DFT results

r2SCAN on HSE06 geometries gives C(O) in rock-salt magnesium oxide (charge +3, spin 1/2, about Cs symmetry, nucleus: Mg with 6 O at 1.99 to 2.15 Å and 1 C at 2.40 Å, 2.4 Å from the atom with the most spin) (remark: this charge is never the stable one; the isotropic part lacks core polarization) an isotropic part of the ²⁵Mg hyperfine tensor of -1.16 MHz and a ²⁵Mg axial hyperfine parameter b (A∥ = a + 2b) of -0.23 MHz.